Simulation summary

Within DFT-r2SCAN, VMnGa2 (P4/mmm, no. 123) is found to have a mean Bader charge on vanadium atoms of 0.77 e, a mean Bader charge on manganese atoms of 0.22 e and a mean Bader charge on gallium atoms of -0.49 e.